DFT results

atomic Al adsorbed on Al/Rh-terminated RhAl(110) precovered with 15.8 Al per nm², lateral cell area: 1.01 nm²
functional: rev-vdW-DF2
remark: the surface itself rearranges
minimum Al-Al bond length between adsorbate and surface: 2.63 angstrom

hydroxylated α-cristobalite SiO2(101) with 4.9 single silanols per nm², reaction O-SiH2I* + OH → O-SiH2(OH)* + I (ligand's substitution by a radical; following O-H* + SiH2I2 → O-SiH2I* + HI; the grafted Si is bonded to one O of the surface), lateral cell area of 1.63 nm²
functional: HSE06-D3(BJ)//r2SCAN+rVV10 with a ωB97M-V cluster correction
remark: not checked against measurements; the products apart lie too high, without the free I atom's spin-orbit coupling
overall reaction energy, from separated reactants to separated products: -2.21 eV
product desorption energy: 0.24 eV